First-principles data

When the (10-11) face of hexagonal LaSeF in P6_3/mmc is calculated with DFT (r2SCAN), the surface energy is 0.7 J/m2.